r2SCAN+rVV10 gives CoSi2Bi (P4/nmm) a net spin moment of 0.00 μ_B/atom.

DFT-r2SCAN predicts that Ca2Ge2O6(O2) (P-1, no. 2) has a theoretical min. direct gap of 1.02 eV.

r2SCAN+U+rVV10 gives Fe4SI6 (C2, no. 5) an average volume per atom of 35.9 Å³ per atom.

r2SCAN+rVV10 gives Mo2Te3 (P-1, no. 2) an average volume per atom of 26.3 Å³ per atom.

r2SCAN+U predicts that Cs4Cu4MgCoAlF24 (P2/m, no. 10) has a ρ_calc of 4.23 g/cm³.

r2SCAN+rVV10 predicts that Al2HfSe5 (R3m, no. 160) has a net spin moment of 0.00 μ_B/atom.

r2SCAN+U gives MnFe3In3GaO12 (Cmcm, no. 63) a formation energy from the elements of -1.86 eV per atom.

a photovoltaic cell's simulation (drift-diffusion, with HSE06's gap and AMSET on r2SCAN's bands) gives Zn2BeIn4Te9 (C2) (light: sun, lifetime: 1, gap: HSE06, bands: semilocal) a photovoltaic efficiency η in sunlight of 15.4 %, an open-circuit voltage under solar illumination of 0.73 V, an I_sc per watt of incident sunlight of 274 mA/W and a FF under sunlight of 77 %.

r2SCAN+rVV10 gives In2TeSe5 (P1, no. 1) a formation energy from the elements of -0.39 eV per atom.

DFT-r2SCAN gives Mg3Nb15Sn2(105) surface (P-4m2, no. 115) a γ_surf of 1.97 J/m².

DFT-r2SCAN gives GaGeO3 (P-31m) a theoretical electronic band gap of 3.00 eV.

DFT-r2SCAN gives NaZnFeO3 (Cc, no. 9) a shear modulus μ of 32 GPa and a Young's modulus of 88 GPa.

DFT-r2SCAN predicts that Ca2Si3S (R-3m, no. 166) has a formation energy from the elements of -1.00 eV per atom.

r2SCAN+U gives Mg3Fe9O16 (P2, no. 3) an average volume per atom of 10.6 Å³ per atom.

r2SCAN+U gives CaYNiF7 (Pmn21, no. 31) an average volume per atom of 13.0 Å³ per atom.

DFT-HSE06 predicts that RaAc2O4 (Pnma, no. 62) has a net spin moment of 0.00 μ_B/atom.

derived from the RPA on the spins' coupling (on r2SCAN+U's orbitals) gives Mg2CrWO6 (P1, no. 1) a ΔE_RPA = E(FM) − E(lowest antiparallel order) of 21 meV per magnetic atom.

r2SCAN+U predicts that Mn2O3 (Pbcn, no. 60) has an incompressibility of 167 GPa. In the lab, Mn2O3 (phase not stated) shows a bulk modulus of 169.1 GPa.

DFT-r2SCAN gives BaCu4O5 (P4/m, no. 83) an average volume per atom of 14.8 Å³ per atom.

DFT-HSE06 gives K3Ag3As2 (R-3m, no. 166) a theoretical electronic band gap of 1.64 eV.

r2SCAN+U+rVV10 gives VMoF8 (Amm2, no. 38) a formation energy from the elements of -2.75 eV per atom.

DFT-r2SCAN predicts that NbTc2(213) surface (I4/mmm, no. 139) has a workfunction of 4.05 eV.

DFT-PBEsol predicts that the (11-20) surface of TiVGa (P63/mmc) has a γ_surf of 2.24 J/m².

DFT-HSE06 gives Sc3CHS2 (R3m, no. 160) a theoretical min. direct gap of 1.77 eV.